the loss of one H atom from adsorbed CH3CH2CH2C to the Ru(10-15) surface, leaving CH3CH2CHC* and H* was studied in rev-vdW-DF2, where its carbon-hydrogen distance in the activated complex (bond being broken) equals 1.59 Å, its magnitude of the imaginary frequency at the transition state in the rigid-slab approximation equals 863 cm-1, its Bader charge on the adsorbate in the transition state (net) equals -0.57 e and its change in forward activation energy on including zero-point energy equals -0.13 eV.

the reaction Rh(cod)* + O* → Rh(cyclo[CH2CH2CHCHCH2CHCHCH])* + OH* on Rh(211) (cod: 1,5-cyclooctadiene) was studied in rev-vdW-DF2, where its carbon-hydrogen distance in the activated complex (bond being broken) equals 1.46 Å, its transition-state H–O distance for the bond being formed equals 1.17 Å, its magnitude of the imaginary frequency at the transition state in the rigid-slab approximation equals 1396 cm-1, its Bader charge on the adsorbate in the transition state (net) equals -0.37 e and its change in forward activation energy on including zero-point energy equals -0.17 eV.

the loss of one H atom from adsorbed C2H4 to the Mo(321) surface, leaving CH2CH* and H* was studied in rev-vdW-DF2, where its carbon-hydrogen distance in the activated complex (bond being broken) equals 1.57 Å, its magnitude of the imaginary frequency at the transition state in the rigid-slab approximation equals 1077 cm-1, its Bader charge on the adsorbate in the transition state (net) equals -1.15 e and its change in forward activation energy on including zero-point energy equals -0.16 eV.